Relaxed structures from a DFT study of Na on Zn's site at the threading edge (a-type) dislocation in ZnO (P63mc)

They can include metastable forms and reference structures, such as a clean host or a free molecule. Learned potentials proposed many of the starting structures, and made any amorphous part.

The defect in the dipole's cell (NaO340Zn339, charge -1), relaxed in r2SCAN:
680
Lattice="27.3351 0 0 1.646 28.0585 -0.0001 0 0 10.4225" pbc="T T T"
Zn 9.409 0.637 0
Zn 6.009 0.668 0.001
Zn 6.184 9.239 0.005
Zn 9.098 9.177 0.015
Zn 7.665 12.11 0.009
Zn 6.092 14.921 0.004
Zn 9.222 14.911 0.005
Zn 4.506 17.719 0.001
Zn 10.793 17.709 0.002
Zn 7.652 17.764 0.006
Zn 12.445 20.486 0
Zn 6.041 20.553 0.004
Zn 9.257 20.553 0.005
Zn 17.82 22.908 0.002
Zn 24.76 22.883 0.003
Zn 7.651 23.293 0.001
Zn 5.956 25.98 0
Zn 9.349 26 0.001
Na 21.306 20.13 0.275
O 18.643 20.15 1.829
O 23.962 20.137 1.823
O 6.183 9.277 1.946
O 19.767 11.285 1.95
O 22.872 11.285 1.949
O 21.313 14.095 1.927
O 24.348 14.246 1.929
O 18.281 14.251 1.93
O 15.287 14.525 1.946
O 27.341 14.534 1.943
O 19.844 17.038 1.857
O 22.776 17.025 1.855
O 16.888 17.36 1.935
O 25.73 17.355 1.933
O 1.414 17.58 1.947
O 13.872 17.57 1.95
O 15.578 20.364 1.946
O 27.027 20.356 1.944
O 21.286 22.746 1.898
O 19.639 0.174 1.982
O 23.023 0.2 1.985
O 16.259 0.252 1.987
O 26.457 0.331 1.986
O 12.838 0.433 1.99
O 2.578 0.516 1.991
O 9.408 0.629 1.997
O 6.01 0.659 1.998
O 17.962 2.918 1.984
O 21.331 2.889 1.983
O 24.718 2.943 1.984
O 14.576 3.033 1.987
O 0.809 3.082 1.987
O 11.15 3.237 1.995
O 4.264 3.294 1.995
O 7.707 3.457 2.01
O 19.667 5.631 1.978
O 23.001 5.636 1.977
O 16.333 5.706 1.979
O 26.355 5.722 1.978
O 2.417 5.897 1.981
O 12.97 5.861 1.983
O 9.533 6.142 1.998
O 5.881 6.208 1.999
O 21.326 8.427 1.965
O 18.142 8.481 1.966
O 24.513 8.486 1.965
O 15.008 8.636 1.967
O 27.651 8.651 1.965
O 3.351 8.889 1.959
O 11.964 8.85 1.965
O 9.12 9.226 1.956
O 16.7 11.45 1.955
O 25.94 11.455 1.953
O 1.614 11.708 1.956
O 13.688 11.686 1.959
O 4.563 12.009 1.952
O 10.739 11.971 1.956
O 7.666 12.125 1.962
O 3.002 14.786 1.954
O 12.293 14.761 1.957
O 6.09 14.927 1.965
O 9.225 14.918 1.966
O 4.507 17.72 1.965
O 10.794 17.712 1.966
O 7.653 17.764 1.97
O 2.839 20.477 1.964
O 6.042 20.545 1.972
O 9.258 20.546 1.973
O 12.449 20.481 1.966
O 17.808 22.891 1.988
O 24.775 22.865 1.987
O 14.362 23.126 1.973
O 28.243 23.093 1.97
O 4.298 23.227 1.979
O 10.997 23.245 1.98
O 7.652 23.279 1.982
O 19.6 25.527 1.986
O 22.973 25.507 1.986
O 26.412 25.641 1.982
O 16.173 25.698 1.984
O 2.535 25.829 1.984
O 12.741 25.898 1.987
O 5.958 25.963 1.989
O 9.348 25.987 1.99
Zn 21.306 15.942 2.532
Zn 25.55 19.225 2.548
Zn 16.245 2.132 2.603
Zn 19.64 2.05 2.601
Zn 23.035 2.079 2.602
Zn 26.46 2.211 2.603
Zn 12.821 2.318 2.605
Zn 2.581 2.401 2.607
Zn 9.384 2.524 2.609
Zn 6.018 2.552 2.61
Zn 17.984 4.79 2.603
Zn 21.335 4.761 2.603
Zn 24.695 4.817 2.603
Zn 14.62 4.907 2.604
Zn 0.753 4.957 2.603
Zn 11.202 5.113 2.609
Zn 4.202 5.169 2.61
Zn 7.701 5.363 2.614
Zn 19.719 7.498 2.604
Zn 22.935 7.503 2.604
Zn 16.53 7.566 2.606
Zn 26.131 7.58 2.604
Zn 1.918 7.716 2.603
Zn 13.411 7.691 2.606
Zn 4.923 7.912 2.606
Zn 10.391 7.871 2.609
Zn 18.183 10.341 2.599
Zn 21.319 10.288 2.596
Zn 24.458 10.346 2.598
Zn 15.114 10.495 2.6
Zn 27.531 10.509 2.598
Zn 3.201 10.741 2.594
Zn 12.107 10.707 2.598
Zn 6.142 11.105 2.615
Zn 9.161 11.062 2.619
Zn 19.749 13.138 2.583
Zn 22.878 13.138 2.582
Zn 16.696 13.311 2.583
Zn 25.937 13.315 2.582
Zn 13.707 13.549 2.59
Zn 1.592 13.57 2.588
Zn 10.712 13.817 2.606
Zn 4.587 13.852 2.606
Zn 7.654 13.963 2.617
Zn 18.272 16.107 2.552
Zn 24.35 16.1 2.55
Zn 15.309 16.389 2.58
Zn 27.316 16.397 2.578
Zn 2.999 16.639 2.597
Zn 12.292 16.616 2.598
Zn 6.09 16.778 2.61
Zn 9.21 16.769 2.611
Zn 19.868 18.817 2.569
Zn 22.742 18.802 2.567
Zn 17.055 19.231 2.551
Zn 1.291 19.437 2.586
Zn 13.987 19.427 2.588
Zn 4.452 19.579 2.6
Zn 7.65 19.624 2.606
Zn 10.841 19.571 2.602
Zn 19.578 21.787 2.567
Zn 22.991 21.759 2.572
Zn 16.044 22.184 2.565
Zn 26.546 22.173 2.561
Zn 2.624 22.333 2.586
Zn 12.66 22.336 2.589
Zn 5.983 22.41 2.598
Zn 9.319 22.41 2.6
Zn 21.282 24.595 2.582
Zn 24.718 24.728 2.582
Zn 17.851 24.758 2.582
Zn 14.415 24.994 2.594
Zn 28.18 24.959 2.592
Zn 4.274 25.099 2.6
Zn 7.657 25.15 2.605
Zn 11.026 25.116 2.603
Zn 19.58 27.409 2.596
Zn 22.981 27.388 2.596
Zn 26.413 27.519 2.598
Zn 16.156 27.58 2.598
Zn 2.536 27.708 2.602
Zn 5.97 27.844 2.606
Zn 12.727 27.781 2.604
Zn 9.348 27.867 2.61
Zn 7.635 8.389 2.795
O 21.311 20.162 2.761
O 19.737 13.109 4.543
O 22.888 13.11 4.542
O 16.663 13.274 4.547
O 25.969 13.279 4.545
O 21.306 15.888 4.488
O 18.213 16.037 4.508
O 24.408 16.032 4.506
O 15.285 16.371 4.549
O 27.339 16.38 4.546
O 19.709 18.695 4.507
O 22.903 18.685 4.505
O 16.986 19.22 4.521
O 25.623 19.216 4.518
O 16.245 2.149 4.592
O 19.64 2.066 4.59
O 23.035 2.098 4.59
O 26.462 2.239 4.591
O 12.818 2.339 4.596
O 2.583 2.425 4.597
O 9.386 2.528 4.605
O 6.016 2.556 4.605
O 17.985 4.801 4.585
O 21.334 4.773 4.584
O 24.694 4.832 4.584
O 14.621 4.919 4.588
O 0.753 4.974 4.587
O 11.199 5.127 4.598
O 4.21 5.187 4.598
O 7.708 5.325 4.616
O 19.719 7.497 4.572
O 22.934 7.503 4.572
O 16.529 7.562 4.572
O 26.128 7.579 4.569
O 1.914 7.714 4.566
O 13.41 7.687 4.57
O 4.905 7.91 4.56
O 10.395 7.868 4.568
O 7.62 8.063 4.628
O 18.174 10.325 4.562
O 21.318 10.275 4.56
O 24.464 10.331 4.561
O 15.098 10.476 4.565
O 27.544 10.491 4.562
O 3.211 10.738 4.561
O 12.094 10.699 4.566
O 9.134 11.001 4.568
O 6.163 11.053 4.562
O 13.684 13.532 4.56
O 1.613 13.555 4.557
O 4.607 13.829 4.564
O 10.689 13.789 4.568
O 7.654 13.936 4.571
O 3.018 16.623 4.564
O 12.272 16.598 4.566
O 6.097 16.764 4.574
O 9.202 16.754 4.575
O 1.324 19.428 4.559
O 13.956 19.416 4.562
O 4.465 19.574 4.574
O 7.65 19.62 4.579
O 10.828 19.564 4.576
O 19.443 21.902 4.599
O 23.136 21.887 4.604
O 16.001 22.199 4.572
O 26.591 22.193 4.57
O 2.641 22.346 4.58
O 12.644 22.345 4.582
O 5.987 22.419 4.585
O 9.314 22.419 4.586
O 21.282 24.576 4.597
O 17.834 24.808 4.583
O 24.735 24.785 4.582
O 14.404 25.021 4.588
O 28.19 24.992 4.586
O 4.278 25.121 4.59
O 11.021 25.134 4.592
O 7.657 25.168 4.593
O 19.58 27.421 4.592
O 22.979 27.401 4.592
O 16.15 27.61 4.592
O 26.419 27.555 4.59
O 2.54 27.738 4.593
O 12.724 27.801 4.596
O 5.97 27.864 4.597
O 9.347 27.883 4.599
Zn 21.309 19.773 4.854
Zn 16.902 17.359 5.142
Zn 25.717 17.357 5.14
Zn 19.639 0.18 5.206
Zn 23.02 0.209 5.202
Zn 16.262 0.258 5.203
Zn 12.837 0.45 5.206
Zn 26.457 0.354 5.206
Zn 2.579 0.54 5.21
Zn 9.409 0.637 5.211
Zn 6.009 0.668 5.212
Zn 17.962 2.928 5.206
Zn 21.33 2.899 5.206
Zn 14.577 3.044 5.204
Zn 24.716 2.957 5.204
Zn 0.811 3.103 5.204
Zn 4.27 3.318 5.204
Zn 11.148 3.254 5.204
Zn 7.706 3.439 5.208
Zn 19.666 5.635 5.202
Zn 23.001 5.641 5.201
Zn 16.329 5.708 5.198
Zn 26.36 5.726 5.194
Zn 2.438 5.904 5.179
Zn 12.956 5.863 5.186
Zn 9.496 6.167 5.168
Zn 5.937 6.261 5.158
Zn 21.325 8.424 5.204
Zn 18.142 8.474 5.204
Zn 24.511 8.479 5.203
Zn 15.01 8.623 5.204
Zn 27.646 8.639 5.202
Zn 11.975 8.845 5.204
Zn 3.333 8.887 5.2
Zn 6.184 9.239 5.217
Zn 9.098 9.177 5.226
Zn 19.762 11.273 5.201
Zn 22.874 11.274 5.2
Zn 16.691 11.434 5.199
Zn 25.947 11.439 5.198
Zn 1.611 11.704 5.196
Zn 13.687 11.679 5.198
Zn 10.726 11.95 5.207
Zn 4.571 11.993 5.204
Zn 7.665 12.11 5.22
Zn 21.312 14.075 5.179
Zn 18.258 14.22 5.188
Zn 24.37 14.216 5.187
Zn 15.282 14.519 5.183
Zn 27.344 14.53 5.181
Zn 12.284 14.749 5.202
Zn 3.008 14.776 5.201
Zn 6.092 14.922 5.215
Zn 9.222 14.911 5.216
Zn 19.817 16.924 5.204
Zn 22.803 16.915 5.202
Zn 1.413 17.575 5.197
Zn 13.873 17.562 5.199
Zn 4.506 17.719 5.211
Zn 10.793 17.709 5.213
Zn 7.652 17.765 5.217
Zn 18.609 20.131 5.222
Zn 23.999 20.12 5.224
Zn 15.565 20.365 5.193
Zn 27.042 20.361 5.19
Zn 2.841 20.485 5.207
Zn 12.446 20.485 5.209
Zn 6.041 20.553 5.215
Zn 9.258 20.553 5.216
Zn 21.289 22.651 5.236
Zn 17.788 22.918 5.186
Zn 24.796 22.896 5.187
Zn 14.364 23.142 5.205
Zn 28.241 23.114 5.204
Zn 4.294 23.245 5.209
Zn 7.651 23.293 5.213
Zn 11 23.259 5.21
Zn 19.603 25.512 5.187
Zn 22.97 25.493 5.186
Zn 16.172 25.715 5.202
Zn 26.412 25.663 5.202
Zn 2.534 25.853 5.208
Zn 12.742 25.913 5.208
Zn 5.957 25.98 5.212
Zn 9.348 26.001 5.212
O 21.311 19.956 6.775
O 21.313 14.105 7.131
O 24.354 14.249 7.145
O 18.275 14.254 7.147
O 19.832 17.023 7.134
O 22.789 17.011 7.131
O 16.875 17.347 7.117
O 25.744 17.342 7.113
O 19.64 0.178 7.195
O 23.027 0.205 7.194
O 16.256 0.257 7.195
O 26.461 0.336 7.197
O 12.834 0.438 7.201
O 2.58 0.518 7.202
O 9.407 0.63 7.208
O 6.01 0.659 7.209
O 17.962 2.92 7.194
O 21.331 2.891 7.193
O 24.719 2.945 7.194
O 14.575 3.035 7.197
O 0.811 3.084 7.198
O 11.149 3.239 7.206
O 4.265 3.295 7.207
O 7.706 3.457 7.221
O 19.668 5.633 7.189
O 23.001 5.637 7.188
O 16.333 5.707 7.191
O 26.356 5.723 7.189
O 2.417 5.897 7.192
O 12.969 5.861 7.194
O 9.533 6.143 7.21
O 5.881 6.208 7.21
O 21.326 8.43 7.177
O 18.142 8.483 7.178
O 24.512 8.487 7.177
O 15.008 8.635 7.179
O 27.651 8.65 7.177
O 11.964 8.85 7.176
O 3.351 8.888 7.17
O 9.12 9.226 7.168
O 6.183 9.276 7.158
O 19.767 11.289 7.163
O 22.871 11.289 7.162
O 16.699 11.449 7.167
O 25.941 11.453 7.165
O 1.615 11.706 7.166
O 13.687 11.683 7.169
O 4.564 12.008 7.163
O 10.739 11.97 7.168
O 7.666 12.124 7.173
O 15.283 14.518 7.155
O 27.345 14.527 7.152
O 3.004 14.784 7.165
O 12.291 14.76 7.168
O 6.091 14.927 7.176
O 9.224 14.917 7.177
O 1.422 17.58 7.163
O 13.865 17.569 7.165
O 4.51 17.72 7.175
O 10.791 17.712 7.177
O 7.653 17.764 7.181
O 18.554 20.206 7.163
O 24.054 20.194 7.164
O 15.557 20.362 7.156
O 27.05 20.354 7.153
O 2.849 20.48 7.173
O 6.045 20.547 7.183
O 9.255 20.548 7.184
O 12.439 20.483 7.175
O 21.287 22.743 7.235
O 17.777 22.934 7.178
O 24.805 22.909 7.178
O 14.358 23.129 7.189
O 28.246 23.096 7.187
O 4.299 23.229 7.19
O 10.995 23.247 7.192
O 7.652 23.28 7.194
O 19.59 25.538 7.183
O 22.983 25.518 7.182
O 16.164 25.712 7.195
O 26.42 25.655 7.193
O 2.537 25.832 7.195
O 12.739 25.9 7.199
O 5.958 25.964 7.2
O 9.347 25.988 7.201
Zn 19.96 18.911 7.702
Zn 22.653 18.894 7.7
Zn 19.485 21.881 7.737
Zn 23.088 21.857 7.732
Zn 16.244 2.136 7.813
Zn 19.64 2.054 7.813
Zn 23.036 2.082 7.812
Zn 26.461 2.215 7.815
Zn 12.819 2.322 7.816
Zn 2.581 2.402 7.818
Zn 9.384 2.525 7.82
Zn 6.018 2.553 7.821
Zn 17.985 4.792 7.815
Zn 21.335 4.762 7.815
Zn 24.695 4.819 7.814
Zn 14.62 4.908 7.815
Zn 0.753 4.958 7.815
Zn 11.202 5.114 7.82
Zn 4.202 5.169 7.821
Zn 7.701 5.364 7.825
Zn 19.72 7.499 7.816
Zn 22.935 7.504 7.816
Zn 16.53 7.567 7.817
Zn 26.13 7.581 7.816
Zn 1.919 7.716 7.815
Zn 13.411 7.691 7.818
Zn 4.924 7.912 7.817
Zn 10.391 7.871 7.821
Zn 18.184 10.342 7.811
Zn 21.319 10.291 7.809
Zn 24.457 10.347 7.81
Zn 15.113 10.495 7.812
Zn 27.532 10.508 7.81
Zn 3.202 10.739 7.805
Zn 12.106 10.705 7.808
Zn 6.143 11.104 7.826
Zn 9.16 11.061 7.83
Zn 19.751 13.145 7.792
Zn 22.876 13.145 7.792
Zn 16.693 13.308 7.798
Zn 25.94 13.312 7.796
Zn 13.703 13.545 7.8
Zn 1.596 13.566 7.798
Zn 10.71 13.816 7.818
Zn 4.589 13.851 7.817
Zn 7.655 13.962 7.828
Zn 21.307 15.942 7.789
Zn 18.251 16.112 7.787
Zn 24.372 16.105 7.785
Zn 15.303 16.383 7.784
Zn 27.322 16.391 7.782
Zn 3.005 16.637 7.809
Zn 12.286 16.614 7.811
Zn 6.092 16.777 7.821
Zn 9.209 16.768 7.822
Zn 17.009 19.191 7.777
Zn 25.601 19.183 7.776
Zn 1.309 19.437 7.8
Zn 13.971 19.427 7.802
Zn 4.458 19.579 7.812
Zn 7.65 19.623 7.817
Zn 10.835 19.57 7.813
Zn 16.039 22.175 7.777
Zn 26.551 22.164 7.775
Zn 2.627 22.334 7.798
Zn 12.657 22.336 7.801
Zn 5.984 22.41 7.81
Zn 9.318 22.411 7.811
Zn 21.283 24.644 7.767
Zn 17.841 24.789 7.802
Zn 24.729 24.761 7.802
Zn 14.412 24.997 7.806
Zn 28.183 24.962 7.804
Zn 4.275 25.1 7.812
Zn 11.025 25.117 7.815
Zn 7.657 25.151 7.817
Zn 19.577 27.417 7.803
Zn 22.984 27.396 7.803
Zn 26.417 27.53 7.81
Zn 16.152 27.591 7.81
Zn 2.537 27.71 7.814
Zn 5.97 27.846 7.818
Zn 12.726 27.783 7.815
Zn 9.348 27.867 7.821
Zn 7.635 8.387 8.006
O 19.857 18.838 9.62
O 22.745 18.826 9.618
O 21.306 15.911 9.735
O 18.236 16.072 9.743
O 24.385 16.067 9.74
O 16.963 19.185 9.742
O 25.643 19.179 9.74
O 19.64 2.076 9.801
O 23.038 2.108 9.8
O 16.241 2.159 9.802
O 26.463 2.239 9.803
O 12.817 2.34 9.808
O 2.583 2.424 9.809
O 9.386 2.528 9.816
O 6.015 2.556 9.816
O 17.985 4.806 9.796
O 21.335 4.777 9.795
O 24.695 4.836 9.795
O 14.62 4.923 9.799
O 0.753 4.975 9.798
O 11.199 5.128 9.809
O 4.209 5.187 9.809
O 7.708 5.324 9.827
O 19.719 7.5 9.784
O 22.934 7.506 9.783
O 16.53 7.566 9.783
O 26.127 7.582 9.781
O 1.913 7.716 9.777
O 13.412 7.69 9.781
O 4.905 7.91 9.771
O 10.395 7.868 9.779
O 7.62 8.062 9.839
O 18.177 10.33 9.774
O 21.318 10.279 9.772
O 24.462 10.336 9.773
O 15.104 10.481 9.777
O 27.54 10.496 9.775
O 3.21 10.738 9.772
O 12.094 10.699 9.777
O 9.134 11.001 9.78
O 6.163 11.053 9.774
O 19.746 13.119 9.752
O 22.879 13.12 9.752
O 16.678 13.287 9.763
O 25.954 13.292 9.761
O 13.686 13.53 9.771
O 1.612 13.553 9.768
O 4.606 13.828 9.776
O 10.69 13.789 9.779
O 7.654 13.936 9.783
O 15.284 16.364 9.756
O 27.34 16.374 9.753
O 3.018 16.623 9.776
O 12.272 16.598 9.779
O 6.096 16.764 9.785
O 9.202 16.754 9.786
O 1.323 19.43 9.774
O 13.955 19.418 9.776
O 4.464 19.574 9.786
O 7.649 19.62 9.791
O 10.828 19.564 9.788
O 19.482 21.928 9.776
O 23.092 21.912 9.774
O 16.022 22.194 9.787
O 26.569 22.187 9.785
O 2.636 22.345 9.792
O 12.648 22.345 9.794
O 5.986 22.419 9.797
O 9.315 22.419 9.798
O 21.282 24.71 9.775
O 17.839 24.805 9.804
O 24.73 24.779 9.804
O 14.407 25.018 9.799
O 28.188 24.989 9.797
O 4.277 25.121 9.802
O 11.022 25.134 9.803
O 7.657 25.167 9.804
O 19.572 27.449 9.8
O 22.988 27.43 9.799
O 16.148 27.61 9.805
O 26.42 27.554 9.803
O 2.54 27.737 9.805
O 12.724 27.799 9.808
O 5.969 27.863 9.809
O 9.346 27.882 9.811
Zn 19.84 17.078 10.307
Zn 22.779 17.067 10.307
Zn 18.606 20.12 10.286
Zn 23.996 20.108 10.283
Zn 21.289 22.832 10.334
Zn 19.639 0.19 10.415
Zn 23.029 0.223 10.417
Zn 16.253 0.272 10.417
Zn 26.458 0.354 10.418
Zn 2.579 0.539 10.421
Zn 12.836 0.45 10.419
Zn 17.961 2.932 10.418
Zn 21.332 2.904 10.418
Zn 14.574 3.05 10.417
Zn 24.719 2.962 10.416
Zn 0.811 3.104 10.416
Zn 4.269 3.318 10.416
Zn 11.147 3.255 10.416
Zn 7.706 3.439 10.42
Zn 19.666 5.638 10.414
Zn 23.002 5.644 10.412
Zn 16.329 5.711 10.409
Zn 26.361 5.73 10.406
Zn 2.437 5.905 10.391
Zn 12.955 5.866 10.398
Zn 9.496 6.167 10.38
Zn 5.937 6.261 10.37
Zn 21.325 8.427 10.415
Zn 18.143 8.478 10.415
Zn 24.51 8.484 10.414
Zn 15.012 8.627 10.415
Zn 27.645 8.643 10.413
Zn 11.974 8.845 10.416
Zn 3.333 8.887 10.412
Zn 19.765 11.284 10.409
Zn 22.872 11.284 10.409
Zn 16.697 11.443 10.41
Zn 25.942 11.449 10.408
Zn 1.612 11.702 10.408
Zn 13.687 11.678 10.411
Zn 10.727 11.949 10.418
Zn 4.57 11.992 10.416
Zn 21.312 14.1 10.396
Zn 18.277 14.246 10.392
Zn 24.351 14.242 10.391
Zn 15.283 14.515 10.397
Zn 27.344 14.525 10.395
Zn 12.286 14.748 10.414
Zn 3.007 14.775 10.412
Zn 16.889 17.339 10.389
Zn 25.729 17.336 10.388
Zn 1.412 17.574 10.404
Zn 13.873 17.561 10.406
Zn 15.566 20.364 10.406
Zn 27.038 20.36 10.404
Zn 2.841 20.485 10.421
Zn 14.375 23.137 10.41
Zn 28.229 23.109 10.41
Zn 4.291 23.244 10.42
Zn 11.002 23.258 10.421
Zn 22.989 25.537 10.416
Zn 19.583 25.555 10.416
Zn 16.172 25.713 10.415
Zn 26.411 25.66 10.415
Zn 2.532 25.851 10.419
Zn 12.744 25.911 10.42
